Calculated properties

| Formula | Space group | Theory | Result |
|---|---|---|---|
| Cs2 F6 Rb1 Tl1 | Fm-3m, cubic | DFT-r2SCAN | n-type DOS effective mass 0.77 m_e; effective density of states for electrons at T = 300 K 1.7e+19 cm⁻³; splitting between the lowest and second-lowest conduction bands 3.41 eV; hole effective mass 2.4 m_e; hole density-of-states effective mass 15 m_e; effective DOS N_v (T = 300 K) 1.5e+21 cm⁻³ |
| CuPS4 | C2/c | r2SCAN+rVV10 | n-type DOS effective mass 4.1 m_e; effective density of states for electrons at T = 300 K 2.1e+20 cm⁻³; splitting between the lowest and second-lowest conduction bands 0.00 eV; hole effective mass 2.8 m_e; hole density-of-states effective mass 4.4 m_e; effective DOS N_v (T = 300 K) 2.3e+20 cm⁻³ |
| Al1 Se1 | P-6m2, hexagonal | r2SCAN+rVV10 | n-type DOS effective mass 2.1 m_e; effective density of states for electrons at T = 300 K 7.5e+19 cm⁻³; splitting between the lowest and second-lowest conduction bands 0.03 eV; hole effective mass 0.55 m_e; hole density-of-states effective mass 1.5 m_e; effective DOS N_v (T = 300 K) 4.6e+19 cm⁻³ |
| Mo2 O11 V2 | R-3m, rhombohedral | r2SCAN+rVV10 | n-type DOS effective mass 1.4 m_e; effective density of states for electrons at T = 300 K 4.2e+19 cm⁻³; splitting between the lowest and second-lowest conduction bands 0.00 eV; hole effective mass 3.1 m_e; hole density-of-states effective mass 5.4 m_e; effective DOS N_v (T = 300 K) 3.2e+20 cm⁻³ |
| As2 O8 Sr1 V1 | C2/m, monoclinic | r2SCAN+U | n-type DOS effective mass 6.7 m_e; effective density of states for electrons at T = 300 K 4.3e+20 cm⁻³; energy distance to the next-lowest conduction band with the same spin orientation 0.16 eV; hole effective mass 8.1 m_e; hole density-of-states effective mass 8.3 m_e; effective DOS N_v (T = 300 K) 6e+20 cm⁻³ |
| Mg2 P2 Zn1 | P3m1, trigonal | DFT-r2SCAN | n-type DOS effective mass 1.0 m_e; effective density of states for electrons at T = 300 K 2.5e+19 cm⁻³; splitting between the lowest and second-lowest conduction bands 0.89 eV; hole effective mass 0.52 m_e; hole density-of-states effective mass 0.85 m_e; effective DOS N_v (T = 300 K) 2e+19 cm⁻³ |
| Br6 Li2 Na1 V1 | R3, rhombohedral | r2SCAN+U+rVV10 | n-type DOS effective mass 2.4 m_e; effective density of states for electrons at T = 300 K 9.4e+19 cm⁻³; energy distance to the next-lowest conduction band with the same spin orientation 1.40 eV; exchange splitting between the conduction band minima of the two spin channels 1.30 eV; hole effective mass 4.1 m_e; hole density-of-states effective mass 6.3 m_e |
| ordered Rb1.5Li0.5PaTe3 | C2/m, monoclinic | r2SCAN+rVV10 | n-type DOS effective mass 17 m_e; effective density of states for electrons at T = 300 K 1.8e+21 cm⁻³; energy distance to the next-lowest conduction band with the same spin orientation 0.00 eV; hole density-of-states effective mass 28 m_e; effective DOS N_v (T = 300 K) 3.7e+21 cm⁻³; ΔE to next VB (same spin) 1.15 eV |